Simulation summary

crystal & system & theory & remark & result \\
\hline
bare RuAl(110) & ordered monolayer of the phosphonic acid C10H6F17O3P (R-PO(OH)2 → RPO3H* + ½ H2, R = 1H,1H,2H,2H-perfluorodecyl), 2.66 molecules per nm², 1 per cell & BEEF-vdW on rev-vdW-DF2 geometries & this kind of calculation missed its lab check; r2SCAN+rVV10's magnetism here may be an artefact; such changes were mostly too negative & work function change upon coating -0.64 eV \\
adsorbate-free Al(111) surface & ordered monolayer of the alkyne C10H18 (R-C≡CH → RCC* + ½ H2, R = octyl), 3.63 molecules per nm², 1 per cell & optB88-vdW on rev-vdW-DF2 geometries & this kind of calculation missed its lab check; such changes were mostly too negative; noisy by about 0.05 eV; a thicker slab binds a little more weakly & work function change upon coating -1.19 eV \\
adsorbate-free Ni(111) surface & ordered monolayer of the amine C18H39N (R-NH2 → RNH2*, R = octadecyl), 4.81 molecules per nm², 1 per cell & rev-vdW-DF2 & this kind of calculation missed its lab check; such changes were mostly too negative & work function change upon coating -3.15 eV \\
clean AlN(10-10) surface & ordered monolayer of the sulfonic acid C18H38O3S (R-SO3H → RSO3* + H*, R = octadecyl, H* on a surface anion), 2.59 molecules per nm², 2 per cell & optB88-vdW on rev-vdW-DF2 geometries & this kind of calculation missed its lab check; such changes were mostly too negative & surface-dipole contribution to the work function change on coating (vacuum-level step, no band bending) -0.31 eV \\
bare Ta(110) & ordered monolayer of the thiol C12H10S (R-SH → RS* + ½ H2, R = biphenyl-4-yl), 4.35 molecules per nm², 2 per cell & BEEF-vdW on rev-vdW-DF2 geometries & this kind of calculation missed its lab check; such changes were mostly too negative & work function change upon coating -1.87 eV \\
clean RuO$_{2}$(110) surface & ordered monolayer of the phosphonic acid C12H27O3P (R-PO(OH)2 → RPO3H* + H*, R = dodecyl, H* on a surface anion), 5.1 molecules per nm², 2 per cell & rev-vdW-DF2 & this kind of calculation missed its lab check; r2SCAN+rVV10's magnetism here may be an artefact; such changes were mostly too negative; not every molecule is bonded to the surface; protons moved, so the layer isn't quite the equation's product; without spin, though the layer may be magnetic & work function change upon coating -0.71 eV \\